Crystal & Space group & System & Method & Remark & Shortest Co nearest-neighbour distance [Å] & Mean strain normal to the load axis [%] \\
\hline
intermetallic Co2Pt3Ni2 & I4mm, No. 107 & uniaxially strained by +1.2% along [110] & r2SCAN meta-GGA & doubtful: the cells may be in different spin or electronic states, so their differences needn't come from the stated change & 2.415 & -0.607 \\